formula & symmetry & functional & remark & ΔH$_{f}$ [eV/atom] \\
\hline
SrMgAu$_{2}$ & P4/mmm, #123 & LDA & - & -0.6 \\
PtIr$_{3}$Ge$_{2}$Si$_{2}$ & Amm2, #38 & SevenNet-0 (machine-learned potential) & - & -0.4 \\
Ti$_{3}$MoAl$_{4}$ & C2/m, #12 & PET-OMAD-S (machine-learned potential) & - & -0.4 \\
ordered Si$_{0.5}$Ge$_{0.5}$ & P6$_{3}$/mmc, #194 & r²SCAN & - & 0.5 \\
Y$_{2}$Sc$_{2}$GaN$_{5}$ & Immm, #71 & optB86b-vdW & doubtful: it includes the strain energy of another functional's geometry & -1.6 \\
Ag2ZnSiSSe3 & Cm & PBEsol & - & -0.4 \\
RbCsPtC$_{2}$ & P3m1, #156 & HSE06 & - & -0.1 \\
Au$_{3}$BiTe$_{4}$ & C2/m, #12 & LDA & doubtful: it includes the strain energy of another functional's geometry & 0.0 \\